Computed values

| compound | symmetry | method | result |
|---|---|---|---|
| TbAgPb | P6$_3$mc, No. 186 | r2SCAN | Tb 5d orbital occupancy per atom 2.1; Tb 5d-band center vs. E$_F$ (occupied states) -2.45 eV; Ag 4d orbital occupancy per atom 9.7; Ag 4d-band center vs. E$_F$ (occupied states) -5.51 eV; Pb 6s orbital occupancy per atom 1.5; Pb 6s-band center vs. E$_F$ (occupied states) -9.39 eV |
| Ca$_2$TaMoO$_6$ | P2$_1$/c, No. 14 | r2SCAN+U | Mo 4d orbital occupancy per atom 4.1; centre of gravity of the occupied Mo 4d states with respect to the top of the valence band -2.95 eV; Ta 5d orbital occupancy per atom 2.4; centre of gravity of the occupied Ta 5d states with respect to the top of the valence band -5.22 eV; O 2p orbital occupancy per atom 5.1; centre of gravity of the occupied O 2p states with respect to the top of the valence band -3.79 eV |
| Pr2MoO6 | I41/acd | r2SCAN | Pr 5d orbital occupancy per atom 1.2; centre of gravity of the occupied Pr 5d states with respect to the top of the valence band -2.09 eV; Mo 4d orbital occupancy per atom 3.4; centre of gravity of the occupied Mo 4d states with respect to the top of the valence band -4.72 eV; O 2p orbital occupancy per atom 4.8; centre of gravity of the occupied O 2p states with respect to the top of the valence band -2.29 eV |
| K3VTe2Se2 | Fmm2 | r2SCAN+rVV10 | K 3p orbital occupancy per atom 6.0; centre of gravity of the occupied K 3p states with respect to the top of the valence band -13.66 eV; V 3d orbital occupancy per atom 3.7; centre of gravity of the occupied V 3d states with respect to the top of the valence band -2.03 eV; Te 5s orbital occupancy per atom 1.8; centre of gravity of the occupied Te 5s states with respect to the top of the valence band -9.94 eV |